Calculated properties

Hf2S3Se3Zr in P3m1 was studied in rVV10, where its formation energy per atom equals -1.5 eV/atom.

Within r2SCAN, NbSi6W2 in C222 is found to have a density of states within about 0.2 eV of the Fermi energy of 0.230 states/eV per atom.

Within PBEsol, Zr4SnC2Se in P-6m2 is found to have a volume per atom of 17 A^3/atom.

MoAl in Pm-3m was studied in PET-OMat-S (machine-learned potential), where its volume per atom equals 15 A^3/atom.

Within HSE06, GeO3Sr in Pm-3m is found to have a formation energy per atom of -2.3 eV/atom.

ordered MgS0.2Te0.8 in I-4m2 was studied in r2SCAN, where its lattice parameter a equals 4.479 Å, its unit-cell edge length c equals 31.01 Å, its ρ equals 3.544 g cm⁻³ and its average nearest-neighbor distance equals 2.703 Å.

PbTi2SnO6 in R3m was studied in MACE-MPA-0+D3(BJ) (machine-learned potential), where its volume per atom equals 13 A^3/atom.

Within TM, Sr2Fe2OS2F2 in I4/mmm (remark: doubtful: it includes the strain energy of another functional's geometry) is found to have a formation energy per atom of -2.2 eV/atom.

Within SG4, ordered In0.75Ga0.25S in R3m (remark: doubtful: it includes the strain energy of another functional's geometry) is found to have a formation energy per atom of -0.5 eV/atom.

Rb2AuAs in Cmcm was studied in LDA, where its bulk elastic modulus equals 28 GPa.

Within PBEsol, Ag2SeTe2 in C2/m is found to have a lattice parameter a of 7.209 Å, a lattice constant b of 4.083 Å, a unit-cell edge length c of 8.908 Å, a ρ of 7.239 g cm⁻³, an average nearest-neighbor distance of 2.753 Å and a lattice parameter β (conventional cell) of 105.8 degrees.

AlBiCa2O6 in I4/m (lattice parameters set to Sr2AlBiO6 values) was studied in HSE06, where its average nearest-neighbor distance equals 2.070 Å and its average distance from the Ca site to its 8 nearest neighbors equals 2.635 Å.